r²SCAN+rVV10 predicts that P42/nmc ZrO$_2$ containing 3.12 cation% La, 3.12 cation% Sc and compensating vacancies on 1.56% of O sites (zero pressure, one Zr$_{30}$LaScO$_{63}$ SQS) has a mean Z* of La of 4.24 e, a mean Z* of Zr of 5.42 e, a mean Z* of Sc of 3.96 e and a mean Z* of O of -2.71 e.
r²SCAN+rVV10 gives tetragonal P42/nmc Hf$_{0.5}$Zr$_{0.5}$O$_2$ co-doped with La on 6.25% of cation sites and H on 3.12% of anion sites (zero pressure, one Hf$_{15}$Zr$_{15}$La$_2$O$_{62}$H$_2$ SQS) a mean Z* of La of 4.18 e, a mean Z* of Hf of 5.28 e, a mean Z* of Zr of 5.36 e, a mean Z* of O of -2.68 e and a mean Z* of H of -0.96 e.